{"compound": "Na3Y2USe6", "space_group": "C2/m", "method": "HSE06 hybrid DFT", "computed band gap Eg [eV]": 1.09}
{"compound": "SrPt6Au6", "space_group": "Immm", "method": "r2SCAN meta-GGA", "density of states at the Fermi energy [per eV per atom]": 0.50}
{"compound": "Ce2PoO6", "space_group": "P-3m1", "method": "r2SCAN meta-GGA", "mn* parallel to the (001) plane [m_e]": 9.9}
{"compound": "Ba2CaCuMn2F14", "space_group": "C2/c", "method": "r2SCAN+U", "K/μ": 2.07, "longitudinal wave velocity [km s⁻¹]": 4.63, "transverse acoustic velocity [km s⁻¹]": 2.51, "mean sound velocity vm [km s⁻¹]": 2.80, "θD [K]": 348, "minimum lattice thermal conductivity [W/m-K]": 0.94}
{"compound": "BaCu3Si", "space_group": "P4/nmm", "method": "r2SCAN meta-GGA", "interband imaginary permittivity ε″ at 3 eV": 9.6, "interband imaginary permittivity ε″ at 5 eV": 6.2}
{"compound": "Sc5Re2C7", "space_group": "Cmmm", "method": "r2SCAN meta-GGA", "bulk modulus B [GPa]": 190}
{"compound": "RuIr", "space_group": "Pmma", "method": "r2SCAN meta-GGA", "bulk resistivity times mean free path along the axis where the product is largest [×10⁻¹⁶ Ω m²]": 5.77}
{"compound": "LiAlSeS", "space_group": "Cc", "method": "r2SCAN with spin–orbit coupling", "r2SCAN gap with SOC [eV]": 3.65}
{"compound": "C9H14N4O4", "space_group": "P2_1", "method": "r2SCAN+rVV10", "dNN(H–O) [Å]": 0.98, "dNN(H–N) [Å]": 1.02, "dNN(C–H) [Å]": 1.08, "dNN(C–O) [Å]": 1.24, "dNN(C–N) [Å]": 1.29, "shortest N–N distance [Å]": 1.35}
{"compound": "C8H22MnSi2", "space_group": "P-1", "method": "r2SCAN+rVV10", "cell volume per atom [Å³/atom]": 8.7}
{"compound": "Ir3In2Sn2", "space_group": "C2/m", "method": "r2SCAN meta-GGA", "reflectance at 450 nm [%]": 45, "reflectance at 550 nm [%]": 49, "reflectance at 633 nm [%]": 53, "reflectance at 650 nm [%]": 54}
{"compound": "Rb2InGaF6", "space_group": "R-3", "method": "r2SCAN meta-GGA", "F-site Vzz [×10²¹ V/m²]": 8.72, "quadrupole asymmetry parameter for fluorine": 0.03}